| crystal | case | functional | remark | decadic logarithm of the uptake rate ratio r(W(110))/r(SiO2) at 150 °C | decadic logarithm of the uptake rate ratio r(W(110))/r(SiO2) at 250 °C | decadic logarithm of the uptake rate ratio r(W(110))/r(SiO2) at 350 °C |
|---|---|---|---|---|---|---|
| bare tungsten(110) versus amorphous SiO2, OH coverage 4.1 nm⁻² | initial uptake of dichlorobis(cyclopentadienyl)hafnium after the inhibitor bis(dimethylamino)dimethylsilane (100 Pa; a full layer wherever it stays), precursor at 10 Pa | transition-state theory on optB88-vdW//r2SCAN+rVV10 (no better than guessing on published processes) | r2SCAN+rVV10 missed its lab check on sticking probabilities; first steps on ideal surfaces, not a film's selectivity; one patch of a glass that a learned potential made; the reference surface relaxed to a lower form; the slab has a lower form; this approach missed its lab check on selectivity; uptake on SiO2 may be too high; uptake on W(110) may be too high | -1.1 | -0.6 | -0.3 |